First-principles data

IrNiSi2 (Pmc21), (010) surface, 12.0 Å film | r2SCAN (remark: doubtful: it includes the strain energy of another functional's geometry) | surface energy: 2.8 J/m²